Relaxed structures from a DFT study of CO adsorbed on bare monoclinic WO3(001)

They can include metastable forms and reference structures, such as a clean host or a free molecule. Learned potentials proposed many of the starting structures, and made any amorphous part.

A slab (CO97W32), relaxed in r2SCAN+rVV10 with the first 64 atoms held:
130
Lattice="10.4162 0 0 -0.0416 10.4161 0 0 0 33" pbc="T T F"
O 4.424 1.112 5
O 9.318 1.441 5.007
O 9.612 6.32 5
O 4.089 6.649 5.007
W 4.149 1.048 6.661
W 9.277 1.123 6.662
O 8.126 4.812 6.746
O 2.88 4.854 6.699
W 4.048 6.331 6.662
W 9.336 6.256 6.661
O 2.897 10.02 6.746
O 8.067 10.062 6.699
O 2.665 2.281 6.782
O 5.561 5.127 6.781
O 7.852 7.489 6.782
O 0.332 10.335 6.781
O 7.856 2.3 7.171
O 0.109 2.528 7.24
O 5.28 2.561 7.194
O 0.368 5.108 7.168
O 2.628 7.508 7.171
O 5.297 7.737 7.24
O 0.051 7.769 7.194
O 5.555 10.316 7.168
W 1.564 3.659 7.407
W 6.673 3.763 7.408
W 6.751 8.867 7.407
W 1.444 8.971 7.408
O 9.296 0.739 8.964
O 3.805 1.02 8.976
O 4.067 5.947 8.964
O 8.992 6.228 8.976
O 1.916 3.687 9.095
O 6.723 4.072 9.104
O 7.103 8.895 9.095
O 1.494 9.28 9.104
W 4.215 0.994 10.665
W 9.344 1.102 10.664
O 0.459 2.131 10.727
O 5.624 2.179 10.667
O 8.207 2.538 10.728
O 0.05 4.708 10.725
W 9.402 6.202 10.665
W 4.115 6.31 10.664
O 5.646 7.339 10.727
O 0.395 7.387 10.667
O 2.978 7.746 10.728
O 5.237 9.916 10.725
O 3.039 2.491 11.233
O 5.211 4.751 11.222
O 2.626 5.152 11.223
O 8.226 7.699 11.233
O -0.018 9.959 11.222
O 7.813 10.36 11.223
W 1.601 3.622 11.293
W 6.707 3.693 11.293
O 7.883 5.107 11.284
W 6.788 8.83 11.293
W 1.478 8.902 11.293
O 2.654 10.315 11.284
O 4.554 1.029 12.857
O 9.432 1.367 12.868
O 9.741 6.237 12.857
O 4.203 6.575 12.868
O 6.743 3.269 12.979
O 1.187 3.595 12.984
O 1.525 8.479 12.978
O 6.399 8.802 13.014
O 3.04 4.713 14.523
W 4.183 1.046 14.558
W 9.456 0.964 14.561
O 2.701 2.119 14.578
W 4.193 6.14 14.554
W 9.405 6.226 14.564
O 7.901 7.343 14.625
O 8.246 9.923 14.583
O 0.496 10.296 14.639
O 8.316 4.7 14.669
O 5.707 5.08 14.655
O 3.101 9.906 14.693
O 7.953 2.091 15.095
O 5.298 2.492 15.096
O 2.729 7.3 15.1
O 0.075 7.709 15.07
W 6.736 8.814 15.068
O 5.678 10.307 15.11
O 0.122 2.45 15.175
W 1.562 3.608 15.171
W 6.847 3.572 15.188
O 0.476 5.116 15.151
O 5.325 7.658 15.169
W 1.616 8.782 15.188
O 9.45 0.589 16.728
O 4.156 5.76 16.718
O 3.861 1.019 16.783
O 2.028 3.54 16.839
O 9.018 6.258 16.751
O 6.869 3.864 16.899
O 7.13 8.799 16.901
O 1.596 9.055 16.901
W 9.495 0.889 18.428
O 0.196 4.66 18.39
W 9.453 6.049 18.408
W 4.193 6.062 18.418
W 4.093 1.045 18.491
O 5.624 7.362 18.499
O 0.506 2.055 18.627
O 5.614 2.13 18.704
W 6.672 8.884 18.741
O 8.325 2.333 18.773
O 0.397 7.26 18.769
O 3.071 7.547 18.753
O 5.27 9.98 18.92
O 7.923 10.239 18.938
O 2.787 5.017 19.045
O 5.41 4.807 19.08
O 8.115 4.99 19.127
O 0.093 9.927 19.119
O 2.761 10.229 19.079
O 3.08 2.386 19.219
W 6.859 3.506 19.225
W 1.576 3.554 19.178
O 8.293 7.566 19.183
W 1.613 8.713 19.247
C 8.008 7.59 20.531
O 6.957 8.389 20.646
O 1.157 3.653 20.806
O 6.834 3.286 20.892
O 1.654 8.506 20.915
O 8.623 6.985 21.349

A slab (CO97W32), relaxed in r2SCAN+rVV10 with the first 64 atoms held:
130
Lattice="10.4162 0 0 -0.0416 10.4161 0 0 0 33" pbc="T T F"
O 4.424 1.112 5
O 9.318 1.441 5.007
O 9.612 6.32 5
O 4.089 6.649 5.007
W 4.149 1.048 6.661
W 9.277 1.123 6.662
O 8.126 4.812 6.746
O 2.88 4.854 6.699
W 4.048 6.331 6.662
W 9.336 6.256 6.661
O 2.897 10.02 6.746
O 8.067 10.062 6.699
O 2.665 2.281 6.782
O 5.561 5.127 6.781
O 7.852 7.489 6.782
O 0.332 10.335 6.781
O 7.856 2.3 7.171
O 0.109 2.528 7.24
O 5.28 2.561 7.194
O 0.368 5.108 7.168
O 2.628 7.508 7.171
O 5.297 7.737 7.24
O 0.051 7.769 7.194
O 5.555 10.316 7.168
W 1.564 3.659 7.407
W 6.673 3.763 7.408
W 6.751 8.867 7.407
W 1.444 8.971 7.408
O 9.296 0.739 8.964
O 3.805 1.02 8.976
O 4.067 5.947 8.964
O 8.992 6.228 8.976
O 1.916 3.687 9.095
O 6.723 4.072 9.104
O 7.103 8.895 9.095
O 1.494 9.28 9.104
W 4.215 0.994 10.665
W 9.344 1.102 10.664
O 0.459 2.131 10.727
O 5.624 2.179 10.667
O 8.207 2.538 10.728
O 0.05 4.708 10.725
W 9.402 6.202 10.665
W 4.115 6.31 10.664
O 5.646 7.339 10.727
O 0.395 7.387 10.667
O 2.978 7.746 10.728
O 5.237 9.916 10.725
O 3.039 2.491 11.233
O 5.211 4.751 11.222
O 2.626 5.152 11.223
O 8.226 7.699 11.233
O -0.018 9.959 11.222
O 7.813 10.36 11.223
W 1.601 3.622 11.293
W 6.707 3.693 11.293
O 7.883 5.107 11.284
W 6.788 8.83 11.293
W 1.478 8.902 11.293
O 2.654 10.315 11.284
O 4.554 1.029 12.857
O 9.432 1.367 12.868
O 9.741 6.237 12.857
O 4.203 6.575 12.868
O 6.736 3.283 12.98
O 1.206 3.58 12.988
O 1.509 8.492 12.98
O 6.366 8.789 13.014
W 4.226 1.021 14.568
W 9.428 1.026 14.575
O 2.713 2.109 14.636
O 3.056 4.714 14.564
W 4.163 6.188 14.568
W 9.461 6.191 14.575
O 7.906 7.334 14.643
O 8.24 9.928 14.578
O 8.31 4.706 14.679
O 5.692 5.096 14.701
O 3.083 9.909 14.684
O 0.464 10.303 14.7
W 6.765 8.79 14.951
O 7.943 2.107 15.08
O 5.299 2.495 15.099
O 0.492 5.098 15.104
O 2.717 7.311 15.088
O 0.074 7.7 15.094
O 5.684 10.298 15.085
O 0.124 2.453 15.193
W 1.612 3.578 15.185
W 6.818 3.62 15.206
O 5.325 7.67 15.171
W 1.589 8.829 15.206
O 9.367 0.589 16.785
O 3.917 0.953 16.777
O 4.185 5.837 16.77
O 9.06 6.196 16.772
O 1.986 3.586 16.877
O 6.869 3.856 16.924
O 7.167 8.805 16.864
O 1.615 9.069 16.924
W 9.475 0.898 18.481
W 4.178 0.965 18.481
W 4.206 6.083 18.477
W 9.388 6.133 18.467
O 0.461 2.093 18.614
O 0.193 4.745 18.616
W 6.881 8.776 18.622
O 5.649 7.342 18.736
O 5.406 9.941 18.733
O 5.631 2.115 18.764
O 8.297 2.315 18.834
O 0.376 7.33 18.787
O 3.06 7.542 18.777
O 3.078 2.338 19.094
O 5.406 4.778 19.098
O 2.825 5.006 19.107
O 8.236 7.577 19.092
O 0.152 9.977 19.143
O 7.974 10.185 19.14
W 1.597 3.548 19.188
O 8.089 4.99 19.18
O 2.859 10.184 19.154
W 6.849 3.518 19.281
W 1.619 8.725 19.275
O 1.28 3.522 20.846
O 1.65 8.495 20.947
O 6.822 3.309 20.954
O 6.412 8.63 21.073
C 5.607 7.829 21.36
O 4.814 7.044 21.645

A slab (CO97W32), relaxed in r2SCAN+rVV10 with the first 64 atoms held:
130
Lattice="10.4162 0 0 -0.0416 10.4161 0 0 0 33" pbc="T T F"
O 4.424 1.112 5
O 9.318 1.441 5.007
O 9.612 6.32 5
O 4.089 6.649 5.007
W 4.149 1.048 6.661
W 9.277 1.123 6.662
O 8.126 4.812 6.746
O 2.88 4.854 6.699
W 4.048 6.331 6.662
W 9.336 6.256 6.661
O 2.897 10.02 6.746
O 8.067 10.062 6.699
O 2.665 2.281 6.782
O 5.561 5.127 6.781
O 7.852 7.489 6.782
O 0.332 10.335 6.781
O 7.856 2.3 7.171
O 0.109 2.528 7.24
O 5.28 2.561 7.194
O 0.368 5.108 7.168
O 2.628 7.508 7.171
O 5.297 7.737 7.24
O 0.051 7.769 7.194
O 5.555 10.316 7.168
W 1.564 3.659 7.407
W 6.673 3.763 7.408
W 6.751 8.867 7.407
W 1.444 8.971 7.408
O 9.296 0.739 8.964
O 3.805 1.02 8.976
O 4.067 5.947 8.964
O 8.992 6.228 8.976
O 1.916 3.687 9.095
O 6.723 4.072 9.104
O 7.103 8.895 9.095
O 1.494 9.28 9.104
W 4.215 0.994 10.665
W 9.344 1.102 10.664
O 0.459 2.131 10.727
O 5.624 2.179 10.667
O 8.207 2.538 10.728
O 0.05 4.708 10.725
W 9.402 6.202 10.665
W 4.115 6.31 10.664
O 5.646 7.339 10.727
O 0.395 7.387 10.667
O 2.978 7.746 10.728
O 5.237 9.916 10.725
O 3.039 2.491 11.233
O 5.211 4.751 11.222
O 2.626 5.152 11.223
O 8.226 7.699 11.233
O -0.018 9.959 11.222
O 7.813 10.36 11.223
W 1.601 3.622 11.293
W 6.707 3.693 11.293
O 7.883 5.107 11.284
W 6.788 8.83 11.293
W 1.478 8.902 11.293
O 2.654 10.315 11.284
O 4.554 1.029 12.857
O 9.432 1.367 12.868
O 9.741 6.237 12.857
O 4.203 6.575 12.868
O 6.739 3.251 12.976
O 1.202 3.588 12.988
O 1.51 8.461 12.977
O 6.39 8.796 12.988
W 9.464 0.918 14.549
W 4.154 0.987 14.549
O 3.067 4.716 14.55
W 4.236 6.125 14.549
O 8.251 9.926 14.55
O 2.721 2.127 14.608
O 8.323 4.672 14.617
O 5.744 5.084 14.618
W 9.343 6.194 14.558
O 7.915 7.341 14.622
O 3.096 9.877 14.606
O 0.513 10.291 14.62
O 7.968 2.084 15.113
O 5.293 2.491 15.12
O 0.493 5.123 15.117
O 2.743 7.292 15.116
O 0.074 7.7 15.129
O 5.674 10.335 15.11
O 0.132 2.441 15.183
W 6.821 3.511 15.177
W 1.541 3.616 15.175
O 5.322 7.649 15.181
W 1.598 8.721 15.177
W 6.725 8.829 15.177
O 9.444 0.537 16.727
O 3.838 0.921 16.75
O 4.228 5.744 16.727
O 9.047 6.13 16.755
O 1.974 3.585 16.86
O 6.867 3.873 16.878
O 7.13 8.826 16.868
O 1.671 9.11 16.873
W 9.504 0.847 18.423
W 4.194 0.952 18.438
W 4.284 6.057 18.423
W 9.414 6.168 18.451
O 0.452 7.307 18.502
O 0.482 2.039 18.641
O 5.644 2.08 18.605
O 0.168 4.683 18.584
O 5.673 7.256 18.636
O 8.321 2.32 18.662
O 3.107 7.535 18.663
O 5.332 9.915 18.685
O 8.286 7.572 19.01
O 0.141 9.888 19.043
O 3.093 2.336 19.076
W 1.616 3.569 19.149
O 5.368 4.687 19.06
O 2.808 5.027 19.084
O 8.043 4.974 19.107
W 1.678 8.699 19.145
O 7.994 10.241 19.105
W 6.906 3.493 19.164
W 6.807 8.777 19.167
O 2.826 10.187 19.17
O 6.875 3.189 20.825
O 1.288 3.553 20.808
O 1.575 8.328 20.793
O 6.545 8.683 20.833
C 9.809 6.159 20.953
O 9.861 6.131 22.07

A slab (CO97W32), relaxed in r2SCAN+rVV10 with the first 64 atoms held:
130
Lattice="10.4162 0 0 -0.0416 10.4161 0 0 0 33" pbc="T T F"
O 4.424 1.112 5
O 9.318 1.441 5.007
O 9.612 6.32 5
O 4.089 6.649 5.007
W 4.149 1.048 6.661
W 9.277 1.123 6.662
O 8.126 4.812 6.746
O 2.88 4.854 6.699
W 4.048 6.331 6.662
W 9.336 6.256 6.661
O 2.897 10.02 6.746
O 8.067 10.062 6.699
O 2.665 2.281 6.782
O 5.561 5.127 6.781
O 7.852 7.489 6.782
O 0.332 10.335 6.781
O 7.856 2.3 7.171
O 0.109 2.528 7.24
O 5.28 2.561 7.194
O 0.368 5.108 7.168
O 2.628 7.508 7.171
O 5.297 7.737 7.24
O 0.051 7.769 7.194
O 5.555 10.316 7.168
W 1.564 3.659 7.407
W 6.673 3.763 7.408
W 6.751 8.867 7.407
W 1.444 8.971 7.408
O 9.296 0.739 8.964
O 3.805 1.02 8.976
O 4.067 5.947 8.964
O 8.992 6.228 8.976
O 1.916 3.687 9.095
O 6.723 4.072 9.104
O 7.103 8.895 9.095
O 1.494 9.28 9.104
W 4.215 0.994 10.665
W 9.344 1.102 10.664
O 0.459 2.131 10.727
O 5.624 2.179 10.667
O 8.207 2.538 10.728
O 0.05 4.708 10.725
W 9.402 6.202 10.665
W 4.115 6.31 10.664
O 5.646 7.339 10.727
O 0.395 7.387 10.667
O 2.978 7.746 10.728
O 5.237 9.916 10.725
O 3.039 2.491 11.233
O 5.211 4.751 11.222
O 2.626 5.152 11.223
O 8.226 7.699 11.233
O -0.018 9.959 11.222
O 7.813 10.36 11.223
W 1.601 3.622 11.293
W 6.707 3.693 11.293
O 7.883 5.107 11.284
W 6.788 8.83 11.293
W 1.478 8.902 11.293
O 2.654 10.315 11.284
O 4.554 1.029 12.857
O 9.432 1.367 12.868
O 9.741 6.237 12.857
O 4.203 6.575 12.868
O 6.738 3.282 12.98
O 1.206 3.584 12.988
O 1.511 8.491 12.98
O 6.366 8.791 13.014
W 4.221 1.025 14.568
W 9.433 1.025 14.575
O 2.712 2.111 14.63
O 3.057 4.716 14.568
W 4.168 6.187 14.567
W 9.456 6.196 14.574
O 7.905 7.334 14.637
O 8.24 9.928 14.581
O 8.311 4.706 14.682
O 5.694 5.095 14.697
O 3.084 9.91 14.687
O 0.466 10.302 14.694
W 6.763 8.794 14.951
O 7.944 2.106 15.083
O 5.3 2.495 15.098
O 0.491 5.101 15.109
O 2.717 7.31 15.089
O 0.073 7.702 15.092
O 5.683 10.298 15.09
O 0.125 2.453 15.19
W 1.61 3.584 15.185
W 6.821 3.617 15.206
O 5.324 7.67 15.167
W 1.592 8.825 15.205
O 9.377 0.587 16.776
O 3.911 0.965 16.774
O 4.194 5.843 16.773
O 9.059 6.206 16.777
O 1.987 3.584 16.876
O 6.866 3.859 16.923
O 7.165 8.784 16.864
O 1.613 9.066 16.923
W 9.472 0.897 18.474
W 4.177 0.971 18.478
W 4.208 6.086 18.48
W 9.391 6.133 18.471
O 0.461 2.093 18.619
O 0.195 4.746 18.607
W 6.88 8.757 18.623
O 5.406 9.947 18.721
O 5.632 2.12 18.757
O 8.3 2.321 18.817
O 0.375 7.331 18.797
O 5.647 7.348 18.753
O 3.06 7.543 18.782
O 3.078 2.341 19.1
O 5.408 4.781 19.103
O 2.826 5.006 19.102
O 8.237 7.583 19.108
O 0.151 9.978 19.141
O 2.857 10.187 19.142
O 7.971 10.193 19.122
W 1.596 3.547 19.188
O 8.091 4.992 19.181
W 6.851 3.52 19.276
W 1.619 8.729 19.276
O 1.276 3.532 20.845
O 6.831 3.287 20.947
O 1.654 8.509 20.949
O 6.417 8.859 21.073
C 5.727 9.755 21.383
O 5.091 0.216 21.693

A slab (CO97W32), relaxed in r2SCAN+rVV10 with the first 64 atoms held:
130
Lattice="10.4162 0 0 -0.0416 10.4161 0 0 0 33" pbc="T T F"
O 4.424 1.112 5
O 9.318 1.441 5.007
O 9.612 6.32 5
O 4.089 6.649 5.007
W 4.149 1.048 6.661
W 9.277 1.123 6.662
O 8.126 4.812 6.746
O 2.88 4.854 6.699
W 4.048 6.331 6.662
W 9.336 6.256 6.661
O 2.897 10.02 6.746
O 8.067 10.062 6.699
O 2.665 2.281 6.782
O 5.561 5.127 6.781
O 7.852 7.489 6.782
O 0.332 10.335 6.781
O 7.856 2.3 7.171
O 0.109 2.528 7.24
O 5.28 2.561 7.194
O 0.368 5.108 7.168
O 2.628 7.508 7.171
O 5.297 7.737 7.24
O 0.051 7.769 7.194
O 5.555 10.316 7.168
W 1.564 3.659 7.407
W 6.673 3.763 7.408
W 6.751 8.867 7.407
W 1.444 8.971 7.408
O 9.296 0.739 8.964
O 3.805 1.02 8.976
O 4.067 5.947 8.964
O 8.992 6.228 8.976
O 1.916 3.687 9.095
O 6.723 4.072 9.104
O 7.103 8.895 9.095
O 1.494 9.28 9.104
W 4.215 0.994 10.665
W 9.344 1.102 10.664
O 0.459 2.131 10.727
O 5.624 2.179 10.667
O 8.207 2.538 10.728
O 0.05 4.708 10.725
W 9.402 6.202 10.665
W 4.115 6.31 10.664
O 5.646 7.339 10.727
O 0.395 7.387 10.667
O 2.978 7.746 10.728
O 5.237 9.916 10.725
O 3.039 2.491 11.233
O 5.211 4.751 11.222
O 2.626 5.152 11.223
O 8.226 7.699 11.233
O -0.018 9.959 11.222
O 7.813 10.36 11.223
W 1.601 3.622 11.293
W 6.707 3.693 11.293
O 7.883 5.107 11.284
W 6.788 8.83 11.293
W 1.478 8.902 11.293
O 2.654 10.315 11.284
O 4.554 1.029 12.857
O 9.432 1.367 12.868
O 9.741 6.237 12.857
O 4.203 6.575 12.868
O 6.734 3.249 12.975
O 1.221 3.584 12.988
O 1.508 8.458 13.003
O 6.415 8.785 12.989
W 4.245 1.01 14.566
W 9.425 1.011 14.569
O 2.742 2.118 14.649
O 3.062 4.735 14.601
O 8.318 4.671 14.616
O 5.718 5.065 14.62
W 4.242 6.187 14.561
W 9.408 6.17 14.57
O 3.071 9.883 14.635
O 8.247 9.938 14.608
O 7.938 7.32 14.7
O 0.484 10.274 14.663
W 1.593 8.774 15.01
O 7.951 2.095 15.112
O 0.479 5.09 15.112
O 2.719 7.314 15.105
O 0.096 7.694 15.131
O 5.657 10.298 15.093
O 0.148 2.434 15.163
O 5.306 2.479 15.153
W 1.621 3.596 15.19
W 6.828 3.592 15.183
O 5.333 7.639 15.159
W 6.803 8.808 15.2
O 4.257 5.795 16.744
O 9.468 0.592 16.754
O 3.806 0.831 16.767
O 9.081 6.081 16.822
O 1.976 3.569 16.893
O 6.905 3.954 16.881
O 7.085 8.828 16.914
O 1.663 9.126 16.911
O 5.709 2.115 18.311
W 9.475 0.886 18.45
W 4.271 1.015 18.416
W 4.269 6.054 18.445
W 9.262 6.009 18.544
O 0.148 4.646 18.63
O 3.136 7.657 18.576
O 8.34 2.349 18.659
O 0.509 7.25 18.722
W 1.812 8.948 18.723
O 0.517 2.029 18.756
O 5.639 7.281 18.791
O 5.363 9.994 18.821
O 5.353 4.671 19.038
O 8.271 7.537 18.995
O 0.224 9.898 19.014
O 3.195 2.387 19.077
O 2.787 5.107 19.082
O 8.059 10.221 19.116
W 6.823 3.43 19.152
W 1.62 3.554 19.182
O 7.983 4.93 19.247
W 6.813 8.758 19.232
O 2.859 10.27 19.299
C 0.542 7.21 20.081
O 10.164 6.44 20.62
O 1.381 8.047 20.552
O 6.673 2.982 20.771
O 1.395 3.565 20.851
O 6.646 8.716 20.908

A slab (CO97W32), relaxed in r2SCAN+rVV10 with the first 64 atoms held:
130
Lattice="10.4162 0 0 -0.0416 10.4161 0 0 0 33" pbc="T T F"
O 4.424 1.112 5
O 9.318 1.441 5.007
O 9.612 6.32 5
O 4.089 6.649 5.007
W 4.149 1.048 6.661
W 9.277 1.123 6.662
O 8.126 4.812 6.746
O 2.88 4.854 6.699
W 4.048 6.331 6.662
W 9.336 6.256 6.661
O 2.897 10.02 6.746
O 8.067 10.062 6.699
O 2.665 2.281 6.782
O 5.561 5.127 6.781
O 7.852 7.489 6.782
O 0.332 10.335 6.781
O 7.856 2.3 7.171
O 0.109 2.528 7.24
O 5.28 2.561 7.194
O 0.368 5.108 7.168
O 2.628 7.508 7.171
O 5.297 7.737 7.24
O 0.051 7.769 7.194
O 5.555 10.316 7.168
W 1.564 3.659 7.407
W 6.673 3.763 7.408
W 6.751 8.867 7.407
W 1.444 8.971 7.408
O 9.296 0.739 8.964
O 3.805 1.02 8.976
O 4.067 5.947 8.964
O 8.992 6.228 8.976
O 1.916 3.687 9.095
O 6.723 4.072 9.104
O 7.103 8.895 9.095
O 1.494 9.28 9.104
W 4.215 0.994 10.665
W 9.344 1.102 10.664
O 0.459 2.131 10.727
O 5.624 2.179 10.667
O 8.207 2.538 10.728
O 0.05 4.708 10.725
W 9.402 6.202 10.665
W 4.115 6.31 10.664
O 5.646 7.339 10.727
O 0.395 7.387 10.667
O 2.978 7.746 10.728
O 5.237 9.916 10.725
O 3.039 2.491 11.233
O 5.211 4.751 11.222
O 2.626 5.152 11.223
O 8.226 7.699 11.233
O -0.018 9.959 11.222
O 7.813 10.36 11.223
W 1.601 3.622 11.293
W 6.707 3.693 11.293
O 7.883 5.107 11.284
W 6.788 8.83 11.293
W 1.478 8.902 11.293
O 2.654 10.315 11.284
O 4.554 1.029 12.857
O 9.432 1.367 12.868
O 9.741 6.237 12.857
O 4.203 6.575 12.868
O 6.736 3.28 12.98
O 1.202 3.587 12.985
O 1.517 8.488 12.979
O 6.409 8.794 13.017
W 4.228 1.02 14.564
W 9.433 1.018 14.571
O 2.72 2.115 14.615
O 3.041 4.723 14.554
W 4.168 6.189 14.563
W 9.457 6.196 14.571
O 8.237 9.934 14.611
O 8.303 4.71 14.678
O 5.685 5.085 14.691
O 7.912 7.342 14.67
O 3.085 9.914 14.702
O 0.468 10.295 14.673
O 7.949 2.112 15.087
O 5.303 2.485 15.106
O 0.479 5.093 15.134
O 2.721 7.317 15.092
O 0.079 7.697 15.083
W 6.777 8.79 15.051
O 5.672 10.292 15.108
O 0.133 2.448 15.181
W 1.617 3.577 15.184
W 6.821 3.615 15.198
O 5.329 7.658 15.173
W 1.59 8.825 15.2
O 9.43 0.607 16.755
O 3.862 1.011 16.805
O 4.143 5.79 16.751
O 9.037 6.237 16.766
O 2.022 3.54 16.873
O 6.86 3.867 16.919
O 7.112 8.808 16.927
O 1.589 9.063 16.922
O 0.175 4.641 18.44
W 9.454 6.049 18.425
W 4.187 6.074 18.447
W 9.486 0.897 18.451
W 4.097 1.042 18.507
O 5.635 7.347 18.572
O 0.518 2.038 18.662
O 5.63 2.109 18.713
W 6.679 8.888 18.739
O 8.335 2.357 18.781
O 0.412 7.25 18.765
O 3.079 7.57 18.766
O 5.257 9.964 18.923
O 7.907 10.264 18.979
O 5.386 4.786 19.085
O 2.768 5.038 19.077
O 8.085 5.015 19.135
O 0.073 9.913 19.122
O 2.748 10.248 19.104
O 3.102 2.405 19.225
W 6.854 3.514 19.222
W 1.583 3.552 19.195
O 8.313 7.593 19.159
W 1.605 8.72 19.245
C 8.053 7.611 20.518
O 7.004 8.395 20.66
O 1.178 3.633 20.828
O 6.831 3.291 20.89
O 1.637 8.505 20.913
O 8.701 6.998 21.308

A slab (CO97W32, net moment 2 μB), relaxed in r2SCAN+rVV10 with the first 64 atoms held:
130
Lattice="10.4162 0 0 -0.0416 10.4161 0 0 0 33" pbc="T T F"
O 4.424 1.112 5
O 9.318 1.441 5.007
O 9.612 6.32 5
O 4.089 6.649 5.007
W 4.149 1.048 6.661
W 9.277 1.123 6.662
O 8.126 4.812 6.746
O 2.88 4.854 6.699
W 4.048 6.331 6.662
W 9.336 6.256 6.661
O 2.897 10.02 6.746
O 8.067 10.062 6.699
O 2.665 2.281 6.782
O 5.561 5.127 6.781
O 7.852 7.489 6.782
O 0.332 10.335 6.781
O 7.856 2.3 7.171
O 0.109 2.528 7.24
O 5.28 2.561 7.194
O 0.368 5.108 7.168
O 2.628 7.508 7.171
O 5.297 7.737 7.24
O 0.051 7.769 7.194
O 5.555 10.316 7.168
W 1.564 3.659 7.407
W 6.673 3.763 7.408
W 6.751 8.867 7.407
W 1.444 8.971 7.408
O 9.296 0.739 8.964
O 3.805 1.02 8.976
O 4.067 5.947 8.964
O 8.992 6.228 8.976
O 1.916 3.687 9.095
O 6.723 4.072 9.104
O 7.103 8.895 9.095
O 1.494 9.28 9.104
W 4.215 0.994 10.665
W 9.344 1.102 10.664
O 0.459 2.131 10.727
O 5.624 2.179 10.667
O 8.207 2.538 10.728
O 0.05 4.708 10.725
W 9.402 6.202 10.665
W 4.115 6.31 10.664
O 5.646 7.339 10.727
O 0.395 7.387 10.667
O 2.978 7.746 10.728
O 5.237 9.916 10.725
O 3.039 2.491 11.233
O 5.211 4.751 11.222
O 2.626 5.152 11.223
O 8.226 7.699 11.233
O -0.018 9.959 11.222
O 7.813 10.36 11.223
W 1.601 3.622 11.293
W 6.707 3.693 11.293
O 7.883 5.107 11.284
W 6.788 8.83 11.293
W 1.478 8.902 11.293
O 2.654 10.315 11.284
O 4.554 1.029 12.857
O 9.432 1.367 12.868
O 9.741 6.237 12.857
O 4.203 6.575 12.868
O 6.737 3.284 12.979
O 1.21 3.585 12.987
O 1.51 8.492 12.979
O 6.368 8.793 13.013
W 4.224 1.024 14.568
W 9.436 1.04 14.578
O 2.719 2.118 14.635
O 3.054 4.726 14.581
W 4.17 6.201 14.57
W 9.461 6.193 14.575
O 7.908 7.337 14.642
O 8.236 9.933 14.594
O 8.305 4.71 14.689
O 5.687 5.093 14.706
O 3.077 9.916 14.694
O 0.459 10.299 14.7
W 6.772 8.798 14.95
O 7.948 2.113 15.087
O 5.305 2.49 15.102
O 0.486 5.096 15.114
O 2.72 7.319 15.094
O 0.077 7.696 15.097
O 5.678 10.293 15.097
O 0.132 2.452 15.19
W 1.622 3.588 15.193
W 6.817 3.623 15.214
O 5.329 7.669 15.168
W 1.587 8.832 15.214
O 9.375 0.591 16.786
O 3.908 0.969 16.783
O 4.196 5.852 16.786
O 9.055 6.21 16.787
O 1.987 3.584 16.888
O 6.862 3.86 16.934
O 7.162 8.778 16.874
O 1.606 9.069 16.934
W 9.471 0.901 18.48
W 4.177 0.971 18.484
W 4.208 6.093 18.491
W 9.39 6.134 18.478
O 0.465 2.089 18.624
O 0.189 4.744 18.612
W 6.88 8.758 18.628
O 5.396 9.938 18.722
O 5.636 2.113 18.761
O 8.302 2.327 18.822
O 0.377 7.329 18.8
O 5.652 7.345 18.778
O 3.062 7.552 18.785
O 3.083 2.346 19.106
O 5.401 4.777 19.109
O 2.821 5.015 19.112
O 8.24 7.588 19.116
O 2.848 10.194 19.15
O 7.962 10.199 19.128
W 1.599 3.55 19.187
O 8.084 4.998 19.188
O 0.141 9.976 19.15
W 6.848 3.523 19.275
W 1.615 8.734 19.275
O 1.276 3.531 20.843
O 6.828 3.288 20.946
O 1.651 8.509 20.948
O 6.413 8.88 21.091
C 5.726 9.785 21.377
O 5.092 0.257 21.662
